First-principles data

| formula | symmetry | case | method | remark | result |
|---|---|---|---|---|---|
| ZrTi2Ir | Ama2 | - | HSE06 hybrid DFT | - | calculated band gap 0.00 eV |
| NiAlGe(110) surface | F-43m | film 7.9 angstroms in thickness | r²SCAN+rVV10 | - | γ_surf 1.76 J m⁻² |
| CoCu2Al3 | P3m1 | neutral C in an interstitial position, calculated in a cell of 54 atoms | r2SCAN meta-GGA | - | N(E) within ~0.4 eV of EF 0.393 states/eV per atom; spin polarization near the Fermi level -17.68 %; net spin magnetisation per cell 7.515 μ_B; maximum spin magnetic moment on a single atom 1.108 μ_B |
| Cs2MoOF5(100) surface | I4mm | film 12.9 angstroms in thickness | HSE06 hybrid DFT | - | mean NN distance 2.155 Å; film thickness t from the outermost nuclear positions 12.36 Å; shortest interatomic contact 1.686 Å |
| Mo6IrPt | Pm-3 | neutral Mo vacancy, 32-atom supercell, elemental reference states | PET-OMat-S (machine-learned potential) | - | defect formation enthalpy ΔHf 2.23 eV |
| CsLiCdO2 | P-1 | - | SCAN+rVV10 | - | electron effective mass 0.35 m0 |
| Cd2Zn3S2Se3 | Imm2 | Sb atom occupying a Zn lattice site (next to 2 S and 2 Se), 1/9 substitution | PBEsol+D3(BJ) | doubtful: the moment doesn't fit the electron count, so bands are partly filled on this k-mesh | net spin magnetisation per cell 0.816 μ_B; maximum spin magnetic moment on a single atom 0.186 μ_B |
| NiGa3 | P42/mnm | - | r2SCAN meta-GGA | - | N(E) within ~0.4 eV of EF 0.402 states/eV per atom |